Calculated properties

When Ca₂GeO₄ (space group I4/mmm, tetragonal) (at 16 GPa) is calculated with PET-MAD-S 1.6 (machine-learned potential), the modulus of rigidity (Hill average) is 105.0 GPa, the Hill Young's modulus EH is 271.4 GPa, the C11 is 378.0 GPa, the C12 is 111.8 GPa, the C13 is 145.3 GPa and the C33 is 409.3 GPa.